Calculated properties

crystal; case; theory; atomic spin population (Voronoi partitioning) [electrons]
c-Si; complex of a substitutional B atom and Fe in an interstitial position, charge 0, spin 3/2, about C3v symmetry, nucleus: Fe with 1 B at 2.26 Å and 9 Si at 2.40 to 2.81 Å, part of the defect and with the most spin; PBEsol on HSE06 geometries; 2.139